{"formula": "aqueous half-reaction [Pd(OH)2(H2O)4]²⁺ + 2 H⁺ + 2 e⁻ ⇌ [Pd(H2O)4]²⁺ + 2 H2O", "xc": "ωB97M-V/SMD//B3LYP-D4 with 12 explicit outer waters plus a DLPNO-CCSD(T) correction found without them", "remark": "the method's mean absolute error on like measurements is 0.09 V; a structure keeps a stray imaginary mode", "standard electrode potential relative to the standard hydrogen electrode (SHE) [V]": 1.58}
{"formula": "the aqueous half-reaction [Au(C2O4)(H2O)2]⁺ + 2 e⁻ ⇌ [Au(C2O4)(H2O)]⁻ + H2O", "case": "ligand, in any protonation state: oxalate", "xc": "ωB97M-V/SMD//B3LYP-D4 with 12 explicit outer waters plus a DLPNO-CCSD(T) correction found without them", "remark": "the method's mean absolute error on like measurements is 0.09 V", "standard electrode potential relative to the standard hydrogen electrode (SHE) [V]": 1.10}
{"formula": "the aqueous half-reaction [Ir(NH3)3(H2O)3]⁴⁺ + e⁻ ⇌ [Ir(NH3)3(H2O)3]³⁺", "xc": "r²SCAN-D4/SMD//B3LYP-D4 with no outer waters and a literature proton hydration energy", "remark": "the same calculation in ωB97M-V/SMD missed its lab check; the method's mean absolute error on like measurements is 0.26 V", "standard electrode potential relative to the standard hydrogen electrode (SHE) [V]": 2.66}
{"formula": "aqueous half-reaction [Sn(HPO4)(OH)4(H2O)]²⁻ + 2 H⁺ + 2 e⁻ ⇌ [Sn(HPO4)(OH)2]²⁻ + 3 H2O", "case": "ligand, in any protonation state: phosphate", "xc": "r²SCAN-D4/SMD//B3LYP-D4 with 12 explicit outer waters", "remark": "the method's mean absolute error on like measurements is 0.30 V", "standard electrode potential relative to the standard hydrogen electrode (SHE) [V]": 0.01}
{"formula": "aqueous half-reaction [VO(H2O)5]²⁺ + H⁺ + e⁻ ⇌ [V(OH)(H2O)5]²⁺", "xc": "ωB97M-V/SMD//B3LYP-D4 with no outer waters", "remark": "this method missed its lab check; the method's mean absolute error on like measurements is 0.49 V", "standard electrode potential relative to the standard hydrogen electrode (SHE) [V]": 0.68}
{"formula": "aqueous half-reaction [PtCl2(OH)2(H2O)2] + 2 H⁺ + 2 e⁻ ⇌ [PtCl2(H2O)2] + 2 H2O", "xc": "ωB97M-V/SMD//B3LYP-D4 with 12 explicit outer waters", "remark": "the method's mean absolute error on like measurements is 0.19 V", "standard electrode potential relative to the standard hydrogen electrode (SHE) [V]": 1.15}
{"formula": "aqueous half-reaction [Cu(CH2N5)2(H2O)3] + e⁻ ⇌ [Cu(CH2N5)2]⁻ + 3 H2O", "case": "ligand, in any protonation state: 5-aminotetrazolate", "xc": "r²SCAN-D4/SMD//B3LYP-D4 with 12 explicit outer waters", "remark": "the method's mean absolute error on like measurements is 0.30 V", "standard electrode potential relative to the standard hydrogen electrode (SHE) [V]": 0.41}
{"formula": "the aqueous half-reaction [Sn(C2O4)(OH)2(H2O)2] + 2 H⁺ + 2 e⁻ ⇌ [Sn(C2O4)(H2O)2] + 2 H2O", "case": "ligand, in any protonation state: oxalate", "xc": "PBE0-D3(BJ)/SMD//B3LYP-D4 with 12 explicit outer waters", "remark": "the method's mean absolute error on like measurements is 0.19 V", "standard electrode potential relative to the standard hydrogen electrode (SHE) [V]": 0.25}